First-principles data

With spin-polarized r2SCAN+rVV10 on geometries relaxed without spin, we obtain for an MFM capacitor at V = 0 (film: Pca21 ZrO2 (001), both electrodes: TiN (111) with Ti termination) (8 cation planes thick, rock-salt TiN strained to fit the film, abrupt single-domain model, polarization counted from cubic fluorite, with 1 O added for each outermost cation at its top interface, polarized toward the top interface) (remark: not checked against measurements; includes any change in the interface's reconstruction) an oxidation energy of the stoichiometric interface (relative to O2 at 0 K, uncorrected) of -5.57 eV per O added. Calculations on an MFM capacitor at V = 0 (film: Pca21 HfO2 (001), both electrodes: TiN (111) with Ti termination) (8 cation planes thick, rock-salt TiN strained to fit the film, abrupt single-domain model, polarization counted from cubic fluorite, with 1/2 O added for each outermost cation at its top interface, polarized toward the top interface) with PBEsol with a finer k-mesh on r2SCAN+rVV10 geometries (remark: not checked against measurements; includes any change in the interface's reconstruction) yield an oxidation energy of the stoichiometric interface (relative to O2 at 0 K, uncorrected) of -5.41 eV per O added.